First-principles data

We ran r²SCAN with HSE06 band edges on AlSb(001) with a ScPd overlayer (remark: this method failed its lab check) and found that its electron barrier height is 0.72 eV and its hole barrier height is 0.85 eV.
We ran r²SCAN with HSE06 band edges on CdTe(110) with a Zr overlayer (remark: this method failed a lab check: a barrier's change between two contacts on one III–V crystal; this method failed a lab check: a barrier's change between two nitrides or other such compounds on Si or Ge) and found that its electron barrier height is -0.04 eV and its hole barrier height is 1.28 eV.
We ran r²SCAN+rVV10 with HSE06 band edges on zinc blende-structured BN(110) with a Ti(0001) overlayer and found that its electron barrier height is 3.16 eV.
When Fm-3m ScS(100) on Amm2 BaTiO3(100) is calculated with r²SCAN+rVV10 with HSE06 band edges (remark: this method failed a lab check: a barrier's change between two metals on one substrate), the electron barrier height is 0.26 eV and the hole barrier height is 3.26 eV.
When AlN(0001) with a TaNi$_{2}$Ga overlayer is calculated with r²SCAN with HSE06 band edges (remark: this method failed its lab check), the electron barrier height is 2.17 eV and the hole barrier height is 3.44 eV.
When a Cr(100) contact to MgRh$_{2}$O$_{4}$(100) is calculated with r²SCAN+rVV10 with HSE06 band edges (remark: this method failed a lab check: a barrier's change between two metals on one substrate), the electron barrier height is 0.88 eV and the hole barrier height is 2.23 eV.
When c-BN(001) with a LaB$_{6}$ overlayer is calculated with r²SCAN with HSE06 band edges (remark: this method failed its lab check), the electron barrier height is 2.24 eV and the hole barrier height is 3.55 eV.
When GaN(000$\bar{1}$) with a Ni$_{2}$B overlayer is calculated with r²SCAN with HSE06 band edges (remark: this method failed its lab check), the electron barrier height is 0.53 eV and the hole barrier height is 2.62 eV.
When PdCu3 on GaN(0001) is calculated with r²SCAN with HSE06 band edges (remark: this method failed its lab check), the electron barrier height is 1.26 eV and the hole barrier height is 1.90 eV.
When Sn(100) on LiYF4(101) (scheelite structure) is calculated with r²SCAN+rVV10 with HSE06 band edges, the electron barrier height is 3.82 eV.
We ran r²SCAN with HSE06 band edges on GaAs(001) with an Y$_{3}$Au$_{2}$ overlayer (remark: this method failed its lab check) and found that its electron barrier height is 0.27 eV and its hole barrier height is 0.95 eV.
When a LaMg$_{2}$(111) contact to hexagonal MoTe$_{2}$(0001) is calculated with r²SCAN+rVV10 with HSE06 band edges (remark: this method failed a lab check: a barrier's change between two metals on one substrate), the electron barrier height is 0.29 eV and the hole barrier height is 0.92 eV.
We ran r²SCAN with HSE06 band edges on V3Si on 6H-SiC(0001) (remark: this method failed its lab check) and found that its electron barrier height is 0.32 eV and its hole barrier height is 2.59 eV.
We ran r²SCAN+rVV10 with HSE06 band edges on a LiZn(100) contact to InGaSb$_{2}$(100) [zincblende (110)] (remark: this method failed a lab check: a barrier's change between two metals on one substrate) and found that its electron barrier height is -0.08 eV and its hole barrier height is 0.20 eV.
We ran r²SCAN+rVV10 with HSE06 band edges on AlF$_{3}$(01$\bar{1}$2) with an Al(001) overlayer and found that its electron barrier height is 2.22 eV.
We ran r²SCAN+rVV10 with HSE06 band edges on Cmcm HfGe2(010) on Fm-3m CdF2(110) (remark: this method failed a lab check: a barrier's change between two metals on one substrate) and found that its electron barrier height is -0.05 eV and its hole barrier height is 5.28 eV.